First-principles data

r²SCAN with HSE06 band edges run on triclinic Ca₅Ge₃O₁₁ (P1̄, no. 2), antisite Ge on the Ca sublattice, Wyckoff site 2i, x = 0.29, y = 0.7, z = 0.0 (remark: further charges may be stable) finished: emission width at 300 K (electron capture at charge +1) = 0.75 eV
r²SCAN with HSE06 band edges run on wurtzite-derived Mg₂SbN₃ (Cmc2₁, no. 36), Sb vacancy finished: emission width at 300 K (electron capture at charge +2) = 0.48 eV
r²SCAN with HSE06 band edges run on tetragonal Sc₂TeO₆ (P4₂/mnm, no. 136), Sb at the Te position (remark: further charges may be stable) finished: emission width at 300 K (electron capture at charge 0) = 0.65 eV
r²SCAN with HSE06 band edges run on orthorhombic Sr₄RhTaO₈ (Cmmm, no. 65), Rh vacancy (remark: further charges may be stable) finished: emission width at 300 K (electron capture at charge -2) = 0.55 eV
r²SCAN+rVV10 with HSE06 band edges run on cubic CaTe₂ (Pa3̄, no. 205), Br at the Te position finished: emission width at 300 K (electron capture at charge 0) = 0.33 eV
r²SCAN with HSE06 band edges run on monoclinic SrCa₄O₅ (C2/m, no. 12), N at the O position, 2c site (0, 0, 0.5) finished: emission width at 300 K (electron capture at charge 0) = 0.58 eV
r²SCAN with HSE06 band edges run on tetragonal Mg₂CdZnS₄ (I4̄2m, no. 121), Li at the Cd position (remark: further charges may be stable) finished: emission width at 300 K (electron capture at charge 0) = 0.46 eV
r²SCAN with HSE06 band edges run on rhombohedral K₂LiAlH₆ (R3̄m, no. 166), H vacancy, 18h position, fractional coordinates 0.14, 0.86, 0.46 finished: emission width at 300 K (hole capture at charge 0) = 0.79 eV
r²SCAN with HSE06 band edges run on monoclinic BaY₄Si₅O₁₇ (P2₁/m, no. 11), Mg at the Y position, Wyckoff position 4f (0.35, 0.66, 0.02) finished: emission width at 300 K (electron capture at charge 0) = 0.78 eV
r²SCAN with HSE06 band edges run on orthorhombic Zn₃BeO₄ (Pmn2₁, no. 31), Li at the Zn position, Wyckoff position 2a (0, 0.15, 0) (remark: further charges may be stable) finished: emission width at 300 K (electron capture at charge 0) = 0.58 eV
r²SCAN with HSE06 band edges run on CdP2 (Pna21), Si on P's site, site 4a at 0.12 0.44 0.35 finished: emission width at 300 K (electron capture at charge 0) = 0.22 eV
r²SCAN with HSE06 band edges run on rhombohedral BaGeF₆ (R3̄m, no. 166), F vacancy finished: emission width at 300 K (hole capture at charge 0) = 0.98 eV